a search for surface states (r2SCAN+rVV10) run on Ag2Ga2Te3S in C2 (remark: may differ on a face or cut of like energy) finished: calculated band gap of the surface at the semilocal level = 0.94 eV